Simulation summary

Mg₃VO₄ (space group Cmmm, orthorhombic), Ca_Mg center (site 1 of 2), 1 in 12 | TASK | cell spin magnetic moment: 0.000 Bohr magnetons | maximum local spin moment: 2.678 Bohr magnetons
MgAl₂Se₄ (space group I4̄, tetragonal), As_Se center, 1 in 20 | DFT (PBEsol) | cell spin magnetic moment: 1 Bohr magnetons | maximum local spin moment: 0.383 Bohr magnetons
CsCeCdSe₃ (space group Cmcm, orthorhombic), P_Se center (4-fold site), 1 in 18 | DFT (PBEsol) | cell spin magnetic moment: 5 Bohr magnetons | maximum local spin moment: 0.861 Bohr magnetons
Pt₂NiGa (space group P4/mmm, tetragonal), Sn_Ga center, 1 in 8 | r2SCAN meta-GGA (remark: doubtful: the cells may be in different spin or electronic states, so their differences needn't come from the stated change) | cell spin magnetic moment: 6.665 Bohr magnetons